Computed values

At the MACE-MPA-0+D3(BJ) (machine-learned potential) level, Zr2TiPtS8 [P2/m, monoclinic] shows a B0 of 39 GPa.

According to SOGGA, wurtzite indium monophosphide has a B0 of 69 GPa. In the lab, InP (F-43m) shows a bulk modulus of 72.5 GPa.

According to DFT (PBEsol), ordered IrAsTe0.75Se0.25 [R3, rhombohedral] has a B0 of 161 GPa.

According to DFT (PBEsol), PtSnTe [Pca21, orthorhombic] has a B0 of 112 GPa.

At the PET-OMat-S (machine-learned potential) level, Ta4NbGe [Amm2, orthorhombic] shows a B0 of 178 GPa.

At the PET-MAD-S 1.6 (machine-learned potential) level, YSc2Hf3N6 [C2/m, monoclinic] shows a B0 of 219 GPa.

At the DFT (PBEsol) level, Ti4AuZn [P4/mmm, tetragonal] shows a B0 of 136 GPa.

At the PET-OMat-S (machine-learned potential) level, ordered CaAuP0.5Sb0.5 [P3m1, trigonal] shows a B0 of 54 GPa.

At the DFT (PBEsol) level, WMo2Cr [P4mm, tetragonal] shows a B0 of 287 GPa.

According to DFT (PBEsol), Ba2Pt5Au5 [Pmmm, orthorhombic] has a B0 of 140 GPa.

According to DFT (PBEsol), Sc4In3N7 [R3, rhombohedral] has a B0 of 197 GPa.

At the Stillinger-Weber (force field) level, Zn6Se4TeS [C222, orthorhombic] shows a B0 of 71 GPa.

At the DFT (PBEsol) level, Y5Ir4In [P4/mmm, tetragonal] shows a B0 of 112 GPa.

According to DFT (PBEsol), BaCa3Pd [I4mm, tetragonal] has a B0 of 19 GPa.

According to rVV10, MnNi2S6 [C2/m, monoclinic] has a B0 of 44 GPa.

According to DFT (PBEsol), barium metaniobate [C2/m, monoclinic] has a B0 of 88 GPa.

According to MACE-MPA-0 (machine-learned potential), ordered Rh7Si0.5Ge0.5 [Fmm2, orthorhombic] has a B0 of 268 GPa.

According to EAM (force field), Co12CuPd3 [P-6m2, hexagonal] has a B0 of 170 GPa.

At the PET-OMAD-S (machine-learned potential) level, ordered KI0.75Cl0.25 [Pm-3m, cubic] shows a B0 of 14 GPa.

At the DFT (PBEsol) level, Ti3Bi [I4/mcm, tetragonal] shows a B0 of 105 GPa.

At the PET-OMat-S (machine-learned potential) level, Nb8CuNi3Al12 [R-3m, rhombohedral] shows a B0 of 148 GPa.

At the SevenNet-0 (machine-learned potential) level, TaPdZn2 [P4/mmm, tetragonal] (remark: doubtful: it relaxed to a cell whose proportions differ from the given one's by over 8%) shows a B0 of 169 GPa.

At the HSE06 hybrid DFT level, Mg2NiAl3 [P63/mmc, hexagonal] shows a B0 of 87 GPa.

According to PET-OMat-S (machine-learned potential), dicopper tin trisulfide [Imm2, orthorhombic] has a B0 of 65 GPa.

According to MACE-MPA-0 (machine-learned potential), PtNiCu6 [C2/m, monoclinic] has a B0 of 152 GPa.

According to SevenNet-0 (machine-learned potential), Ba2Ca2SbBiS [I4mm] has a B0 of 29 GPa.

According to DFT (PBEsol), CdZn6O7 [C2] has a B0 of 138 GPa.

According to PET-OMat-S (machine-learned potential), BaSr2Zn4 [Immm, orthorhombic] has a B0 of 25 GPa.

According to DFT (PBEsol), RbLiPbCl6 [P312] has a B0 of 13 GPa.

According to MACE-MPA-0+D3(BJ) (machine-learned potential), manganese(II) fluorosulfate [P-3, trigonal] has a B0 of 15 GPa.

According to SevenNet-0 (machine-learned potential), Mg3Pt7 [C2/m] has a B0 of 167 GPa.

According to PET-OMat-S (machine-learned potential), Sc6NiPt3Cu6 [P-6, hexagonal] has a B0 of 102 GPa.